[MACE-MPA-0 (machine-learned potential)] CdGa4Sb4S [No. 160]: elastic constant C44 = 19.65 GPa, Poisson's ratio (Hill average) = 0.295, longitudinal speed of sound in a polycrystal = 3.885 km/s, transverse speed of sound in a polycrystal = 2.096 km/s, elastic Debye temperature = 226.3 K
[PET-OMat-S (machine-learned potential)] Pb3Mg2Se2Te3 [No. 160]: elastic constant C44 = 28.58 GPa, Poisson's ratio (Hill average) = 0.283, longitudinal speed of sound in a polycrystal = 3.291 km/s, transverse speed of sound in a polycrystal = 1.812 km/s, elastic Debye temperature = 194.3 K
[MACE-MPA-0 (machine-learned potential)] Ir3GaGe2 [No. 191]: elastic constant C44 = 48.19 GPa, Poisson's ratio (Hill average) = 0.330, longitudinal speed of sound in a polycrystal = 4.713 km/s, transverse speed of sound in a polycrystal = 2.376 km/s, elastic Debye temperature = 307.8 K
[SevenNet-0+D3(BJ) (machine-learned potential)] Y4HfSi3O14 [No. 166]: elastic constant C44 = 121.5 GPa, Poisson's ratio (Hill average) = 0.299, longitudinal speed of sound in a polycrystal = 7.788 km/s, transverse speed of sound in a polycrystal = 4.168 km/s, elastic Debye temperature = 625.1 K
[PET-MAD-S 1.6 (machine-learned potential)] TaZr4W5 [No. 123]: elastic constant C44 = 36.60 GPa, Poisson's ratio (Hill average) = 0.402, longitudinal speed of sound in a polycrystal = 3.639 km/s, transverse speed of sound in a polycrystal = 1.475 km/s, elastic Debye temperature = 188.5 K
[PET-OMat-S (machine-learned potential)] W8Co [I4/mmm]: elastic constant C44 = 117.0 GPa, Poisson's ratio (Hill average) = 0.329, longitudinal speed of sound in a polycrystal = 4.728 km/s, transverse speed of sound in a polycrystal = 2.387 km/s, elastic Debye temperature = 318.4 K
[MACE-MPA-0 (machine-learned potential)] Ta2Rh2GaAl [P-6m2]: elastic constant C44 = 31.64 GPa, Poisson's ratio (Hill average) = 0.384, longitudinal speed of sound in a polycrystal = 4.872 km/s, transverse speed of sound in a polycrystal = 2.114 km/s, elastic Debye temperature = 285.5 K
[MACE-MPA-0 (machine-learned potential)] BaMgCo5P2 [No. 123]: elastic constant C44 = 49.80 GPa, Poisson's ratio (Hill average) = 0.313, longitudinal speed of sound in a polycrystal = 4.955 km/s, transverse speed of sound in a polycrystal = 2.585 km/s, elastic Debye temperature = 345.5 K